Calculated properties

the study of adsorption in HSE06+D4 (starting from r²SCAN's structures) gives a (110) slab of BaTiSb2 (space group No. 122) (remark: at this coverage) an adsorption energy of H by HSE06+D4 of -0.57 eV.

r²SCAN+U gives Ca3CrO5 (space group No. 129) a shear modulus of 43 GPa and a Young's modulus of 113 GPa.

DFT-r2SCAN predicts that Ba3YIn2O4 (space group P-42m) has a calculated band gap of 0.0 eV.

r²SCAN+D4 predicts that a (01-11) slab of GeSi4H2 (space group No. 156) (remark: may be polar) has a surface energy of 1.2 J/m2.

r²SCAN+rVV10 predicts that Bi2S (space group No. 164) has a density of 8.34 g/cm³, an energy above competing phases of 40 meV/atom, a cohesive energy of 2.94 eV/atom and a states at Fermi level of 0.06 per eV per atom.

DFT-r2SCAN gives Sr3Nb4O12 (space group Im-3) a shear modulus of 106 GPa and a Young's modulus of 266 GPa.

DFT-r2SCAN gives the (21-30) surface of Nb9O (space group P-3m1) a surface energy of 2.2 J/m2.

the study of adsorption in HSE06 (starting from r²SCAN+rVV10's structures) gives a (0001) slab of tungstenite (WS2) (space group No. 194) an adsorption energy of CO by HSE06 of 0.04 eV.

RPBE gives a (111) slab of Mg4Ir7Ge6 (space group No. 229) an adsorption energy of H by RPBE of -0.55 eV, an adsorption energy of OH by RPBE of -0.21 eV and an adsorption energy of H less that of OH by RPBE of -0.34 eV.

DFT-r2SCAN gives a (100) slab of CoAl3 (space group No. 12) (non-spin-polarized) a surface energy of 1.6 J/m2.

DFT-r2SCAN predicts that a (100) slab of Ti2Fe4AlSiH (space group No. 47) (non-spin-polarized) has a surface energy of 2.8 J/m2.

r²SCAN+rVV10 predicts that K2CdTe2 (space group No. 72) has a bulk modulus of 19 GPa.

DFT-r2SCAN gives NaZr8TaC8Bi2 (space group R-3m) a volume of 15 Å³/atom.

DFT-r2SCAN gives Pd20Te7 (space group R-3) an adsorption energy of H less that of CO by r2SCAN of 1.24 eV.

DFT-r2SCAN predicts that Cr31Rh5Al4 (space group No. 123) has a volume of 13 Å³/atom.

DFT-r2SCAN gives Ca2TaN3 (space group Cmc21) a shear modulus of 41 GPa and a Young's modulus of 107 GPa.